crystal  space group  system  method  remark  result
La2Pd2Sn  P4/mbm  on the lattice of U2Pd2Sn  BLYP  -  density of states within about 0.2 eV of the Fermi level 0.612 states/eV per atom
Co<sub>2</sub>PtNi<sub>3</sub>  P3m1  -  GGA-PBEsol  -  density of states within about 0.2 eV of the Fermi level 1.240 states/eV per atom; spin polarisation near the Fermi level -73.05 %; largest spin moment on one atom 1.773 μB; orbital moment of the most magnetic element 0.084 μB
Lu3O  P63/mcm  +0.8% biaxial strain in the (10-10) plane  HSE06  -  density of states within about 0.2 eV of the Fermi level 0.624 states/eV per atom; energy relative to the unstrained cell 1.155 meV/atom; mean in-plane stress, positive in tension 1.078 GPa
Ge<sub>2</sub>Si<sub>2</sub>C  Imm2  -3.6% biaxial strain in the (100) plane, other dimensions held  GGA-PBEsol  -  density of states within about 0.2 eV of the Fermi level 0.092 states/eV per atom; energy relative to the unstrained cell 36.32 meV/atom; mean in-plane stress, positive in tension -10.27 GPa
W2Ga3  P-1  -  r²SCAN-L  -  density of states within about 0.2 eV of the Fermi level 0.489 states/eV per atom
Ta<sub>4</sub>InSnC<sub>2</sub>  P-6m2  -  HSE06  -  density of states within about 0.2 eV of the Fermi level 0.349 states/eV per atom; shear modulus (Hill average) 101.9 GPa; Young's modulus (Hill average) 259.5 GPa; elastic constant C11 315.0 GPa; elastic constant C12 99.59 GPa; elastic constant C13 145.2 GPa
Al<sub>4</sub>N<sub>2</sub>AsSb  Pmm2  +1% biaxial strain in the (100) plane  r²SCAN  -  density of states within about 0.2 eV of the Fermi level 0.183 states/eV per atom
monoclinic BaBiO3  C2/m  +1.5% biaxial strain in the (001) plane  GGA-PBEsol  -  density of states within about 0.2 eV of the Fermi level 0.066 states/eV per atom; energy relative to the unstrained cell 3.546 meV/atom; mean in-plane stress, positive in tension 2.482 GPa
FePb  P6/mmm  -  TM  -  density of states within about 0.2 eV of the Fermi level 0.574 states/eV per atom; spin polarisation near the Fermi level -10.33 %; largest spin moment on one atom 2.374 μB
Nb<sub>3</sub>S<sub>5</sub>Se  P3m1  on the lattice of Re3S5Se  LDA  -  density of states within about 0.2 eV of the Fermi level 0.903 states/eV per atom
V<sub>5</sub>Ir  Cmmm  at 2 GPa  r²SCAN  -  density of states within about 0.2 eV of the Fermi level 0.728 states/eV per atom
B2 NbRu  -  -  LDA  -  density of states within about 0.2 eV of the Fermi level 1.546 states/eV per atom; mean Fermi velocity 3.375 10⁵ m/s
BaIn<sub>4</sub>As<sub>2</sub>  C2/m  -  r²SCAN  -  density of states within about 0.2 eV of the Fermi level 0.380 states/eV per atom
K<sub>2</sub>TaBiSe<sub>6</sub>  R3  -  r²SCAN  doubtful: the cells may differ in a second way, such as a distortion that only some of them made, so their differences needn't come from the stated change  density of states within about 0.2 eV of the Fermi level 0.672 states/eV per atom
WCo<sub>4</sub>  I4/m  -  r²SCAN+SOC  -  density of states within about 0.2 eV of the Fermi level 0.744 states/eV per atom; largest spin moment on one atom 1.457 μB; largest orbital moment on one atom, in size 0.063 μB
Mo<sub>2</sub>Nb<sub>2</sub>CN  P3m1  -  WC  -  density of states within about 0.2 eV of the Fermi level 0.520 states/eV per atom
CuAlSe<sub>2</sub>  Cm  on the lattice of CuAlS2  optB88-vdW  -  density of states within about 0.2 eV of the Fermi level 0.066 states/eV per atom
Ru<sub>5</sub>Mo<sub>3</sub>  P4/mmm  -  r²SCAN  doubtful  density of states within about 0.2 eV of the Fermi level 0.869 states/eV per atom
Ca<sub>4</sub>AgO<sub>5</sub>  I4/m  -  PBEsol+D3  -  density of states within about 0.2 eV of the Fermi level 0.490 states/eV per atom
Sc<sub>2</sub>WMo  P4mm  -  WC  -  density of states within about 0.2 eV of the Fermi level 0.789 states/eV per atom; mean Fermi velocity 3.267 10⁵ m/s
LiO  Fm-3m  -  rSCAN  -  density of states within about 0.2 eV of the Fermi level 1.222 states/eV per atom; mean Fermi velocity 2.556 10⁵ m/s
Pb2MgZnTe4  Pmmm  -  GGA-PBEsol  -  density of states within about 0.2 eV of the Fermi level 0.227 states/eV per atom
L12 TiPt<sub>3</sub>  -  +1% uniaxial strain along [001]  LDA  doubtful  density of states within about 0.2 eV of the Fermi level 0.485 states/eV per atom
Fe<sub>5</sub>Pt<sub>3</sub>  I-4m2  at 6 GPa  GGA-PBEsol  -  density of states within about 0.2 eV of the Fermi level 1.039 states/eV per atom; spin polarisation near the Fermi level -16.17 %; largest spin moment on one atom 2.804 μB